First-principles data

Tl2ZrO3 [Pnma] by hybrid DFT (HSE06) => calculated least direct gap 2.71 eV, calculated band gap with spin-orbit coupling 2.63 eV
Ba2CaIn2O6 [I4/mmm] by hybrid DFT (HSE06) => calculated least direct gap 3.17 eV, calculated band gap with spin-orbit coupling 2.33 eV, density 6.07 g/cm³, energy above competing phases 42 meV/atom